Computed values

formula	symmetry	case	functional	remark	result
In4GeSe8	R3m	-	HSEsol	-	volume 25.8 Å³ per atom
(0001)-oriented La6IrO12 surface	R-3	-	r2SCAN	-	ionization potential 5.05 eV
RuSbS	P21/c	-	AMSET (on r²SCAN's bands)	-	mobility of electrons in the photodiode 28.6 cm²/(V s); mobility of holes in the photodiode 98.1 cm²/(V s)
Sr3Ga4O9	P-1	-	HSE06	-	volume 15.2 Å³ per atom
TeO3	R-3c	(21-31) surface	r2SCAN	-	ionization potential 6.33 eV
Sn2SiTe6	C2/c	-	HSE06	-	computed band gap 1.17 eV
(010)-oriented Ti2ON2 surface	P1	-	r2SCAN	-	surface energy 1.41 J/m²
FeMoO4	P-1	-	r2SCAN	-	volume 13.3 Å³ per atom
Zr4CuGe	I422	-	r2SCAN	-	formation energy -0.44 eV per atom
Bi2TeS2	R-3m	temperature: 600, bands: hse06, carriers: electrons, doping: 19	AMSET without the carriers' screening of phonons (r²SCAN's bands fitted to HSE06's, without spin-orbit coupling)	-	share of polar phonons in the pure crystal's scattering of electrons at 600 K 89 %; rate at which polar phonons scatter electrons in the pure crystal at 600 K 115.0 per ps; conductivity with 10¹⁹ electrons per cm³ at 600 K by AMSET 88 S/cm; Seebeck coefficient with 10¹⁹ electrons per cm³ at 600 K by AMSET -362 μV/K
V2P	Pnma	-	Meep, on r²SCAN	-	wire-grid extinction ratio at 193 nm 23.1 dB; wire-grid transmittance at 193 nm 34 %
ScMo	Pm-3m	-	r2SCAN	-	spin polarisation of the current, negative for the minority spin 0.00 %; lowest plasma frequency of any direction 5.93 eV; highest plasma frequency of any direction 5.93 eV; resistivity times mean free path 6.5 10⁻¹⁶ Ω m²; resistivity times mean free path, along the best axis 6.5 10⁻¹⁶ Ω m²; resistivity times mean free path, along the worst axis 6.5 10⁻¹⁶ Ω m²
(001)-oriented Ca3AsN surface	Pnma	-	r²SCAN+rVV10	-	surface energy 1.01 J/m²
MgHgZn2Se4	I-42m	-	r²SCAN's bands fitted to HSE06's (with spin-orbit coupling)	-	band gap of the bands used, in HSE06 with spin-orbit coupling 1.87 eV
alpha-cristobalite SiO2	P4_12_12	-	time-dependent r²SCAN	-	main peak of electron energy loss by TDDFT 23.7 eV
BaNiF4	Cmc2_1	-	Boltzmann equation in r²SCAN+U	without scattering by spins	ratio of the best direction's lattice thermal conductivity to the worst's at 300 K by the Boltzmann equation in r2SCAN+U 1.56; lattice thermal conductivity in its worst direction at 300 K by the Boltzmann equation in r2SCAN+U 1.13 W/(m K); mean lattice thermal conductivity at 300 K by the Boltzmann equation in r2SCAN+U 1.50 W/(m K); mean lattice thermal conductivity in r2SCAN+U at 300 K in grains of 20 nm 0.955 W/(m K)